DFT results

At the r2SCAN+D3(BJ)-ATM level, barium metatitanate(001) surface (space group C2/c, No. 15) (film thickness 11.9 Å) shows a surface energy of 0.7 J/m^2.

According to GGA-PBEsol, Cr$_2$TaNbC$_4$(11$\bar{2}$0) surface (space group R$\bar{3}$m, No. 166) (film thickness 6.1 Å) has a surface energy of 3.1 J/m^2.

According to HSE06, MgYCuP$_2$(11$\bar{2}$0) surface (space group P3m1, No. 156) (film thickness 4.0 Å) has a surface energy of 1.0 J/m^2.

According to r2SCAN+rVV10+SOC, Ti$_3$Ru(010) surface (space group Cmcm, No. 63) (film thickness 13.3 Å) (remark: doubtful: it includes the strain energy of another functional's geometry) has a surface energy of 2.3 J/m^2.